Simulation summary

Compound & Symmetry & System & Method & Remark & Result \\
\hline
reaction Al(CH3)3Cl* + Ta(CH3)3Cl* → Ta(CH3)4Cl* + Al(CH3)2Cl* on the Al-terminated Al3Ta(110) surface & - & - & optB88-vdW//rev-vdW-DF2 & this method puts whole depositions too far uphill & ΔE_rxn (species adsorbed separately) 0.34 eV \\
gaseous Si(CH3)3(N(C(CH3)(NCH(CH3)2))(CH(CH3)2)) & - & - & PBE0-D3(BJ) & - & shortest C-H distance 1.090 Å; maximum carbon–hydrogen bond distance 1.10 Å; nearest-neighbor C-C distance 1.500 Å; longest bonded C-C distance 1.52 Å; shortest C-N distance 1.280 Å; maximum carbon–nitrogen bond distance 1.46 Å \\
reaction SiCH2CHCH2* → CH2CHCH2* + Si* on Si-terminated IrSi(011) (axes b < a < c) & - & - & RPBE//rev-vdW-DF2 & not checked against measurements & ΔE_rxn (species adsorbed separately) 0.20 eV \\
low-density a-InGaZnO4 model with ρ = 5.24 g·cm⁻³ & - & O atom (bonded to 2 In and 2 Zn at 1.98 to 2.36 Å), sample 3, generated by quenching, no defect introduced & r2SCAN with semicore states & such values missed their lab check; a learned potential made the glass; the sign means little, as η is near 1 & NQCC C_Q for ¹⁷O 2.40 MHz \\
freestanding (110)-oriented film of rocksalt MgO (Fm-3m, 10 cation layers thick) & - & (2×2) surface cell of 50 Å², 5 H2O adsorbed per side & r2SCAN on r2SCAN+rVV10 geometries & not checked against measurements; some molecules are loosely bound and turn easily; sensitive to the arrangement of H & size of the vacuum-level shift from one face to the other 0.00 eV \\
alpha-quartz silicon dioxide & - & substitutional Pb impurity at the Si site (PbSi) & r2SCAN with HSE06 band edges & spin-orbit coupling matters here, and is left out; the host's gap may be too narrow & trap level Et − Ev (0/-) 4.64 eV; trap depth Ec − Et (0/-) 3.16 eV; trap level Et − Ev (-/2-) 4.92 eV; trap depth Ec − Et (-/2-) 2.87 eV \\
hydrogen-terminated silicon (111) with one Si-H bond per top-layer atom & - & etch step (*Si)GeH2Cl + HCl(g) → *SiH + GeH2Cl2(g) (HCl breaking the last Ge-Si back bond), in-plane cell area of 1.15 nm² & r2SCAN+rVV10 & its k-points omit Γ, so the gap may be too wide & lowest unoccupied energy level of the slab relative to vacuum after the reaction step and removal of any gaseous product -3.62 eV \\
N2O adsorbed at the bare (010) face of β-Ga2O3 & - & associative (non-dissociative) adsorption at 0.73 nm⁻² & r2SCAN+rVV10 & the surface is metastable, as it has a lower form & E_def(surface) 0.13 eV; adsorbate preparation energy 0.03 eV; E_int between the deformed adsorbate and surface -0.86 eV; nonlocal dispersion contribution to the adsorption energy -0.17 eV; zero-point energy change upon adsorption (ΔZPE) 0.04 eV; highest harmonic vibrational frequency of the adsorbate 2400 cm^-1 \\
gaseous MnOBr & - & name: bromooxomanganese & ωB97M-V without VV10//ωB97X-D3(BJ) & spin-contaminated & total dipole moment 0.16 D \\
HfWSi & Pnma, orthorhombic & r²SCAN meta-GGA geometry, axes labelled c, a, b from longest to shortest & r2SCAN + spin-orbit coupling + Boltzmann transport with a constant mean free path & the same calculation in r2SCAN missed its lab check; a component's sign depends on the scattering that is assumed & initial slope dρ_H/dB of the ordinary Hall resistivity for B ∥ a at 295 K (negative if electron-like) 1.75 ×10⁻¹⁰ m³/C; ordinary RH (B ∥ b, B → 0, 295 K) -5.87 ×10⁻¹⁰ m³/C; low-field ordinary Hall coefficient RH at 295 K for B ∥ c 2.23 ×10⁻¹⁰ m³/C; 295 K ordinary Hall coeff. (low field, avg. over directions, − for electrons, + for holes) -0.626 ×10⁻¹⁰ m³/C \\
rhombohedral perovskite lanthanum aluminum oxide & - & O vacancy defect next to a H interstitial defect (Vac(O)–H(i)), charge state +1, C2 symmetry & PBEsol at r2SCAN's lattice & the H fills the vacancy & average H–Al bond length (2 bonds of the defect H, 80-site supercell, single k-point) 2.003 Å \\
wurtzite Ga0.833Y0.167N, 180° domain wall, (10-10) wall plane & - & zigzag IDB* wall, 1 random configuration, cell size 216 sites & r2SCAN on r2SCAN+rVV10 geometries & not checked against measurements & EDW 230 mJ/m²; mean areal energy barrier for flat-wall motion over one step 463 mJ/m² \\
unsupported 6-cation-layer HfO2 (001) slab cleaved from the monoclinic P21/c phase & - & 2 NH3 adsorbed on each surface per 26 Å² cell & HSE06 on r2SCAN+rVV10 geometries & not checked against measurements; the lowest empty level may be a vacuum state; sensitive to the arrangement of H; the k-mesh can miss a band edge & EA (average of both surfaces) 0.68 eV; calculated Eg (counting any surface states) 4.30 eV \\
Nd-doped monoclinic ZrO2 (P21/c) with Nd on 12.5% of cation sites and charge-compensating vacancies on 3.12% of O sites & - & relaxed lattice parameters and positions (zero stress), one Zr28Nd4O62 SQS, no configurational averaging & LDA & not checked against measurements & smallest pseudocubic lattice constant 5.151 Å; intermediate pseudocubic lattice parameter 5.215 Å; longest cell edge in the pseudocubic setting 5.284 Å \\
amorphous Si3N4 with surface densities of 4.3 NH2 and 4.3 NH per nm² & - & (1-ethyl-1,4-cyclohexadiene)(ethylbenzene)ruthenium adsorbed on a full inhibitor layer of acetylacetone (enol) (bound by Hacac + NH2* → C5H7O2* + NH3; 3.4 per nm²), less one molecule per cell,, supercell area of 1.16 nm² & transition-state theory on HSE06-D3(BJ)//r2SCAN+rVV10 & not checked against measurements; one patch of a glass that a learned potential made; the slab has a lower form; with estimated vibrations & activation energy of non-dissociative desorption at 250 °C (Arrhenius) 0.73 eV; log10 of the first-order rate constant for molecular desorption in s⁻¹ at 150 °C 10.4; log10 of the first-order rate constant for molecular desorption in s⁻¹ at 250 °C 12.1 \\
gaseous Co(CO)(NO)(NCMe)⁻ & - & doublet, anion of: (acetonitrile)(carbonyl)(nitrosyl)cobalt & ωB97X-D3(BJ) & the ion is at best metastable & q_Hirshfeld(Co) -0.15 e; Hirshfeld charge on the CO ligand -0.38 e; Hirshfeld charge on the nitrosyl ligand -0.46 e; Hirshfeld charge on the acetonitrile ligand 0.00 e; Hirshfeld ρs(Co) -0.92; Hirshfeld ρs(CO ligand) 0.38 \\
monoclinic As2Se3 & P21/c & interstitial Cu & r2SCAN+rVV10 & - & r_min(Cu–Se), charge state q = +1 2.38 Å; r_min(Cu–As), charge state q = -1 2.33 Å \\
Al(CH3)2 adsorbed on Al/Rh-terminated RhAl(110) & - & - & optB88-vdW//rev-vdW-DF2 & the same calculation in rev-vdW-DF2 missed its lab check & formation energy referenced to solid Al and gas-phase CH4 and H2 -0.20 eV \\
product complex for the gas-phase abstraction reaction ReCl5 + SiH3 → ReCl4 + SiH3Cl & - & on the quartet potential energy surface & ωB97M-V//ωB97X-D3(BJ) & not checked against measurements; strong spin-orbit coupling is left out & ΔH_298 with respect to the isolated reactants -257.8 kJ mol⁻¹ \\
reaction Mo(C6H6)2* → Mo(cyclo[CCHCHCHCHCH])(C6H6)* + H* on Mo(111) & - & - & r2SCAN+rVV10//rev-vdW-DF2 & this method puts whole depositions too far uphill & ΔE_rxn (species adsorbed separately) -4.18 eV \\
vanadium mononitride (VN) & P-6m2, hexagonal & vacancy-assisted Ru migration, N-site substitutional–vacancy pair, vacancy also on the N site & RPBE on r2SCAN geometries & not checked against measurements; the host rearranges differently round the pair and the lone vacancy & binding energy of the solute–vacancy pair (positive values mean binding) 1.41 eV \\
step in which adsorbed CH2CH and adsorbed O react to give adsorbed CH2C and adsorbed OH on Ru(10-15) & - & - & rev-vdW-DF2 & not checked against measurements & ΔE_rxn (species adsorbed separately) -0.25 eV \\
native oxide of molybdenum, modeled as amorphous MoO3 with 4.1 OH per nm² & - & reaction O-H* + Si(nPr)(OMe)3 → O-Si(nPr)(OMe)2* + MeOH (Si(nPr)(OMe)3 = trimethoxy(propyl)silane), supercell area of 1.46 nm² & r2SCAN+rVV10 & not checked against measurements; one patch of a glass that a learned potential made & reaction energy from the separated reactants to the adsorbed products -0.73 eV; overall energy change of reaction from isolated reactants to isolated products -0.41 eV; desorption energy E_des of the gas-phase product 0.32 eV \\
pristine Ta(110) & - & ordered monolayer of the phosphonic acid C12H27O3P (R-PO(OH)2 → RPO3H* + ½ H2, R = dodecyl), Γ = 5.21 molecules nm⁻², 2/cell & r2SCAN+rVV10 on rev-vdW-DF2 geometries & this kind of calculation missed its lab check; such changes were mostly too negative & work function change upon coating -2.94 eV \\
Ni2Zn3Si & Fd-3m & r2SCAN structure & LAK & - & mean Fermi velocity vF 6.22 ×10⁵ m/s \\
gaseous Ga(CH2SiMe3)3 (CH2SiMe3 has SMILES C[Si](C)(C)[CH2-]) & - & from the crystal with space group P-1, 2 formula units per primitive cell, hypothetical packing copied from the In analogue & rev-vdW-DF2 & - & total dipole moment 0.19 D; average Ga–C bond length 1.975 Å \\
h-BN & P63/mmc & interstitial K & HSE06 & a lower state may be missing; this method missed its lab check on levels & E_ZPL (hole capture, initial charge 0) 5.08 eV; relaxation energy E_rel (hole capture, initial charge 0) 0.51 eV; ⟨ħω⟩ (h⁺ capture, initial q = 0) 90 meV; crossing-point barrier for nonradiative multiphonon hole capture by the center in charge state 0 10.34 eV; emission peak energy for radiative hole capture in charge state 0 4.57 eV; emission FWHM at 300 K for hole capture in charge state 0 0.52 eV \\
dissociative electron capture by gaseous HfH2Cl2 to give HfH2Cl⁻ and atomic chlorine & - & - & r2SCAN-D4//ωB97X-D3(BJ) & not checked against measurements & 0 K thermochemical limit for the reaction 4.75 eV \\
the gas-phase reaction GaCl2(OtBu) → GaCl2(OH) + Me2C=CH2 & - & - & PBE0-D3(BJ) & not checked against measurements & reaction enthalpy change, ΔH_rxn (298 K) 66.1 kJ mol⁻¹; molar reaction entropy Δ_rS_m at 298 K and 1 bar 186 J/(mol K) \\
otherwise H-covered Si(001)-2×1 & - & reaction AsH3(g) → AsH2* + H* (dissociative adsorption; AsH2 goes to the Si atom and H to the Ge atom) at the two atoms of one dimer (bare Si and bare Ge), 2.36 nm² cell & transition-state theory on HSE06-D3(BJ)//r2SCAN+rVV10 & r2SCAN+rVV10 missed its lab check on barriers & log10 of the rate coefficient in s⁻¹ for crossing the barrier out of the adsorbed state at 1000 °C 10.3 \\
gas-phase reaction Si(CH3)3(N(C(CH3)(NCH3))(CH3)) → Si(CH3)3(NC(CH3)(NCH3)) + CH3 & - & - & r2SCAN+rVV10//PBE0-D3(BJ) & not checked against measurements; a species has a lower, rearranged form & molar enthalpy of reaction at 298 K 299.2 kJ mol⁻¹ \\
BC on the Ru/Si-terminated CsCl-type RuSi(110) surface & - & - & RPBE//rev-vdW-DF2 & the same calculation in rev-vdW-DF2 missed its lab check; the surface itself rearranges & formation energy w.r.t. BH3(g) + CH4(g) + H2(g) 2.04 eV \\